{"formula": "bare WC(0001), ending in W", "case": "ordered monolayer of the amine C10H6F17N (R-NH2 → RNH2*, R = 1H,1H,2H,2H-perfluorodecyl), 1-molecule cell, 2.73 molecules/nm²", "xc": "rev-vdW-DF2", "remark": "this kind of calculation missed its lab check; such tilts were far too large", "tilt of the tails from the surface normal [degrees]": 50}
{"formula": "trimethylsilylated α-cristobalite SiO₂(101) (2.4 OSiMe3/nm², 2.4 OH/nm²)", "case": "C atom (bonded to 3 H and Al) of intact adsorbed AlMeCl2, adsorbed at an areal density of 0.61/nm²", "xc": "HSE06 ΔSCF on r2SCAN+rVV10 geometries", "remark": "its lab check passed, but had no case like this; one of several forms of this termination", "core-level C 1s binding energy (from the vacuum level of the adsorbate-free surface, calibrated to one measured line) [eV]": 288.36}
{"formula": "niobium carbide", "sg": "Fm3̄m", "case": "V_C–Cl complex, Cl with 6 Nb and 12 C neighbors", "xc": "DFT-r2SCAN", "shortest Cl-Nb distance [Å]": 2.53, "shortest Cl-C distance [Å]": 3.18, "distance of Cl from the nearest ideal C site (a vacated one) [Å]": 0.00}
{"formula": "interstitial H near the interface of SiO2 on 4H-SiC(1-100)", "case": "1.7 Å into the amorphous SiO2 from interface 1, bonded to 1 O at charge +1, bonded to 1 O at charge -1", "xc": "DFT-HSE06", "remark": "one site in one model; its rebonding leaves an atom further out short of a bond; involves a charge that breaks a bond of the interface's own; the H stays a proton, with its electrons on the stack's own atoms; this method missed its lab check", "transition level above valence band of 4H-SiC (+1/0) [eV]": 1.08, "transition level below conduction band of 4H-SiC (+1/0) [eV]": 2.06, "transition level above valence band of amorphous SiO2 (+1/0) [eV]": 3.27, "transition level below conduction band of amorphous SiO2 (+1/0) [eV]": 4.20, "transition level above valence band of 4H-SiC (0/-1) [eV]": 1.96, "transition level below conduction band of 4H-SiC (0/-1) [eV]": 1.18}
{"formula": "HfOF₂ (amorphous)", "case": "reaction Hf(acac)4* → Hf vacancy + Hf(acac)4(g) at a top Hf atom (originally bonded to 6 F), simulation cell with a 1.39 nm² cross-section parallel to the surface", "xc": "rev-vdW-DF2//r2SCAN+rVV10", "remark": "not checked against measurements; a state may be metastable; crowded by its periodic images; one site of one small amorphous model", "desorption energy of the etch product [eV]": 2.35}
{"formula": "In-Zn-O in the amorphous phase (In:Zn at. ratio 2:1)", "case": "O atom (bonded to 2 In and 2 Zn; 2.94 Å from the defect) at an O vacancy (charge 0; the missing O was bonded to 3 In and 1 Zn; nearest metals In at 1.7 Å, In at 2.2 Å, Zn at 2.3 Å, In at 2.7 Å and Zn at 3.4 Å)", "xc": "LAK on r2SCAN geometries", "remark": "such values missed their lab check; a learned potential made the glass; it may ionize in a larger cell", "quadrupole coupling C_Q of ¹⁷O [MHz]": 2.95}
{"formula": "Rh", "sg": "Fm-3m", "case": "Ti-H pair (Ti on Rh's site and interstitial H), 108-site supercell", "xc": "PBEsol on rescaled r2SCAN geometries", "remark": "not checked against measurements; only an order of magnitude, with no vibrational entropy", "log10 of the equilibrium pairing constant (the pairs' concentration over the product of the lone atoms', all per host atom, in dilute solution at 100 °C)": 2.0, "log10 of the equilibrium pairing constant (the pairs' concentration over the product of the lone atoms', all per host atom, in dilute solution at 400 °C)": 1.8}
{"formula": "gaseous SeF6", "case": "name: selenium hexafluoride", "xc": "binary-encounter-Bethe (BEB) theory on G0W0 levels//ωB97X-D3(BJ)", "remark": "not checked against measurements", "total electron-impact ionization cross section at 20 eV [Å²]": 0.757, "total electron-impact ionization cross section at 30 eV [Å²]": 3.58, "total electron-impact ionization cross section at 50 eV [Å²]": 6.99, "total electron-impact ionization cross section at 70 eV [Å²]": 8.58, "total electron-impact ionization cross section at 100 eV [Å²]": 9.42, "total electron-impact ionization cross section at 200 eV [Å²]": 8.88}